{"formula": "V3Ca2O8", "sg": "C2/m", "xc": "r2SCAN+U shifted to the HSE06 gap", "n (λ = 589 nm, E at 4° to a)": 2.01, "refractive index along the b axis at 589 nm": 2.22, "refractive index at 589 nm approximately along c*": 2.42}
{"formula": "Ca2V2O7", "sg": "P-1", "xc": "r2SCAN shifted to the HSE06 gap", "589 nm refractive index for polarization 17° off the c-axis": 1.98, "n (λ = 589 nm, E at 50° to a)": 2.08, "RI at 589 nm (vibration direction 27° from b)": 2.08}
{"formula": "In4CuAg3Te8", "sg": "P-4", "xc": "r2SCAN+rVV10 shifted to the HSE06 gap", "no(589 nm)": 3.79, "refractive index at 589 nm for light polarized along c": 3.73}
{"formula": "UK4O5", "sg": "P-1", "xc": "r2SCAN shifted to the HSE06 gap", "n (λ = 589 nm, E at 34° to a)": 1.76, "589 nm refractive index for polarization 27° off the c-axis": 1.81, "RI at 589 nm (vibration direction 43° from b)": 1.82}
{"formula": "Zn2SrP2", "sg": "I4/mmm", "xc": "r2SCAN shifted to the HSE06 gap", "no(589 nm)": 3.42, "refractive index at 589 nm for light polarized along c": 3.71}
{"formula": "CsCeSe2", "sg": "P63/mmc", "xc": "r2SCAN+rVV10 shifted to the HSE06 gap", "no(589 nm)": 2.20, "refractive index at 589 nm for light polarized along c": 2.12}
{"formula": "PdTl2I2Br4", "sg": "C2/m", "xc": "r2SCAN+rVV10 shifted to the HSE06 gap", "589 nm refractive index for polarization 6° off the c-axis": 2.22, "refractive index along the b axis at 589 nm": 2.29, "index of refraction at 589 nm approximately perpendicular to the bc-plane": 2.13}
{"formula": "C24H30Cl4N4O2", "sg": "P-1", "xc": "r2SCAN+rVV10 shifted to the HSE06 gap", "RI at 589 nm (vibration direction 52° from b)": 1.57, "n (λ = 589 nm, E at 41° to a)": 1.86, "589 nm refractive index for polarization 48° off the c-axis": 1.99}
{"formula": "C2H8AgClN2O4", "sg": "P21/c", "xc": "r2SCAN+rVV10 shifted to the HSE06 gap", "refractive index along the b axis at 589 nm": 1.70, "refractive index at 589 nm for light polarized along c": 1.70, "refractive index n at 589 nm for polarisation normal to (100)": 1.71}
{"formula": "Pa2TlNa3Se6", "sg": "C2/m", "xc": "r2SCAN+rVV10 shifted to the HSE06 gap", "589 nm refractive index for polarization 28° off the c-axis": 2.41, "RI at 589 nm (vibration direction 20° from b)": 2.55, "n (λ = 589 nm, E at 43° to a)": 2.86}
{"formula": "AgZn3F8", "sg": "Cm", "xc": "r2SCAN shifted to the HSE06 gap", "refractive index along the b axis at 589 nm": 1.60, "589 nm refractive index for polarization 36° off the c-axis": 1.65, "n (λ = 589 nm, E at 43° to a)": 1.94}
{"formula": "C12H8CuN6O7", "sg": "C2/c", "xc": "r2SCAN+rVV10 shifted to the HSE06 gap", "n (λ = 589 nm, E at 49° to a)": 1.62, "refractive index along the b axis at 589 nm": 1.81, "589 nm refractive index for polarization 27° off the c-axis": 2.00}
{"formula": "VRb2BrCl6", "sg": "C2", "xc": "r2SCAN+rVV10 shifted to the HSE06 gap", "n (λ = 589 nm, E at 12° to a)": 1.79, "refractive index along the b axis at 589 nm": 1.84, "589 nm refractive index for polarization 10° off the c-axis": 2.45}
{"formula": "V3SBr4Cl3", "sg": "Cm", "xc": "r2SCAN+U+rVV10 shifted to the HSE06 gap", "589 nm refractive index for polarization 31° off the c-axis": 2.15, "n (λ = 589 nm, E at 32° to a)": 2.34, "refractive index along the b axis at 589 nm": 2.58}
{"formula": "CaAgLiBr4", "sg": "Imma", "xc": "r2SCAN+rVV10 shifted to the HSE06 gap", "na(589 nm)": 1.86, "refractive index along the b axis at 589 nm": 1.91, "refractive index at 589 nm for light polarized along c": 1.88}
{"formula": "BaCd2AsP", "sg": "P3m1", "xc": "r2SCAN+rVV10 shifted to the HSE06 gap", "no(589 nm)": 3.92, "refractive index at 589 nm for light polarized along c": 3.85}
{"formula": "C2H6PONSCl2", "sg": "P-1", "xc": "r2SCAN+rVV10 shifted to the HSE06 gap", "RI at 589 nm (vibration direction 3° from b)": 1.73, "589 nm refractive index for polarization 35° off the c-axis": 1.80, "n (λ = 589 nm, E at 41° to a)": 1.83}
{"formula": "VCrO2Cl2", "sg": "Pmm2", "xc": "r2SCAN+U+rVV10 shifted to the HSE06 gap", "na(589 nm)": 2.13, "refractive index along the b axis at 589 nm": 2.05, "refractive index at 589 nm for light polarized along c": 2.03}
{"formula": "MnZnP2O7", "sg": "P-1", "xc": "r2SCAN+U shifted to the HSE06 gap", "refractive index at 589 nm approximately along c*": 1.68, "RI at 589 nm (vibration direction 26° from b)": 1.70, "n (λ = 589 nm, E at 16° to a)": 1.71}
{"formula": "NpPrO4", "sg": "R-3m", "xc": "r2SCAN shifted to the HSE06 gap", "no(589 nm)": 2.41, "refractive index at 589 nm for light polarized along c": 2.34}
{"formula": "MgS", "sg": "P6_3mc", "xc": "r2SCAN shifted to the HSE06 gap", "no(589 nm)": 2.02, "refractive index at 589 nm for light polarized along c": 2.03, "experimental value": "MgS (B1, Fm-3m): refractive index 2.271 (at 589 nm); MgS (Fm-3m): refractive index 2.268 (at 589 nm, 298 K)"}
{"formula": "TmRbO2", "sg": "R-3m", "xc": "r2SCAN shifted to the HSE06 gap", "no(589 nm)": 1.86, "refractive index at 589 nm for light polarized along c": 1.81}
{"formula": "Na5UO2(HSO4)(SO4)3·H2O", "sg": "P-1", "xc": "r2SCAN shifted to the HSE06 gap", "n (λ = 589 nm, E at 33° to a)": 1.60, "589 nm refractive index for polarization 37° off the c-axis": 1.61, "n (λ = 589 nm, E at 59° to a)": 1.63}
{"formula": "Rb2CuGeCl5", "sg": "Cmc21", "xc": "r2SCAN+rVV10 shifted to the HSE06 gap", "na(589 nm)": 1.93, "refractive index along the b axis at 589 nm": 1.83, "refractive index at 589 nm for light polarized along c": 1.86}
{"formula": "TaBiO4", "sg": "C2/c", "xc": "r2SCAN shifted to the HSE06 gap", "589 nm refractive index for polarization 23° off the c-axis": 2.03, "refractive index along the b axis at 589 nm": 2.36, "n (λ = 589 nm, E at 45° to a)": 2.37}
{"formula": "La4B6O15", "sg": "C2/c", "xc": "r2SCAN shifted to the HSE06 gap", "refractive index along the b axis at 589 nm": 1.84, "refractive index at 589 nm approximately along c*": 1.86, "n (λ = 589 nm, E at 7° to a)": 1.87}
{"formula": "ordered Cs0.5Na0.5TcO4", "sg": "R-3m", "xc": "r2SCAN shifted to the HSE06 gap", "no(589 nm)": 1.96, "refractive index at 589 nm for light polarized along c": 1.95}
{"formula": "BaYb2CoO5", "sg": "Pnma", "xc": "r2SCAN+U shifted to the HSE06 gap", "na(589 nm)": 2.16, "refractive index along the b axis at 589 nm": 2.14, "refractive index at 589 nm for light polarized along c": 2.03}
{"formula": "VOF3", "sg": "P2_1/c", "xc": "r2SCAN+rVV10 shifted to the HSE06 gap", "589 nm refractive index for polarization 34° off the c-axis": 1.68, "refractive index along the b axis at 589 nm": 1.79, "n (λ = 589 nm, E at 52° to a)": 1.90}
{"formula": "C6H8N2O2S", "sg": "P-1", "xc": "r2SCAN+rVV10 shifted to the HSE06 gap", "RI at 589 nm (vibration direction 15° from b)": 1.57, "n (λ = 589 nm, E at 36° to a)": 1.82, "589 nm refractive index for polarization 28° off the c-axis": 2.03}
{"formula": "KEuS2O8", "sg": "P-3m1", "xc": "r2SCAN shifted to the HSE06 gap", "no(589 nm)": 1.68, "refractive index at 589 nm for light polarized along c": 1.71}
{"formula": "Ti2O3F", "sg": "Pnnm", "xc": "r2SCAN+U shifted to the HSE06 gap", "na(589 nm)": 2.95, "refractive index along the b axis at 589 nm": 3.70, "refractive index at 589 nm for light polarized along c": 3.05}